crystal	symmetry	system	functional	remark	result
AgZnSn2As4	I-4	-	r2SCAN	-	density 5.66 g/cm³; energy above competing phases 72 meV/atom; cohesive energy 2.87 eV/atom; states at Fermi level 0.41 per eV per atom
Ag3TaTe4	I-42m	-	r2SCAN	-	volume 32.2 Å³ per atom
MoFeAs2	P21/m	-	r2SCAN	-	density 8.04 g/cm³; energy above competing phases 17 meV/atom; cohesive energy 4.21 eV/atom; states at Fermi level 0.43 per eV per atom
Ba5Y8Mn4O21	I4/m	-	r2SCAN+U	-	largest atomic moment 3.97 μB; magnetisation 0.00 T; lead of parallel spins over the best other order -5 meV per magnetic atom
Au3Zn	I4/mmm	-	r2SCAN	-	net magnetic moment 0.00 μB per atom
MgGeTeO6(100) slab	P42nm	-	r2SCAN+rVV10	-	semilocal ionisation energy 8.58 eV; semilocal electron affinity 6.57 eV
Al3VO6	P21/m	-	r2SCAN+U	-	formation energy -3.15 eV per atom
Li2ScHfN3	R3m	-	HSE06	-	theoretical least direct gap 3.26 eV; theoretical band gap with spin-orbit coupling 2.40 eV
GeSb2Se4	R3m	(10-17) surface	r2SCAN+D4	may be polar	surface energy 0.37 J/m²
Fe3C-type Pt3Si	-	-	PBEsol	-	bulk modulus 216 GPa
W24N47Br	P1	-	r2SCAN	-	volume 20.2 Å³ per atom
TlNi2GeO3(AsO4)	P-3	(0001) slab	r2SCAN+U+rVV10	-	ionization potential 5.45 eV
Lu7MgW4O24	P1	-	r2SCAN+U	-	density 9.24 g/cm³; energy above competing phases 38 meV/atom
Zr12Au4C9Bi6	P31m	-	r2SCAN	-	formation energy -0.69 eV per atom
Sn4SbTe3	I4/mmm	-	r2SCAN+rVV10	-	density 6.63 g/cm³; energy above competing phases 22 meV/atom; cohesive energy 3.22 eV/atom; states at Fermi level 0.41 per eV per atom
Mn3FeCo4Sb2	I4/mmm	-	r2SCAN	the magnetic order is undecided	largest atomic moment 3.75 μB; magnetisation 1.55 T; size of the spin polarisation at Fermi level 12 %; lead of parallel spins over the best other order 2 meV per magnetic atom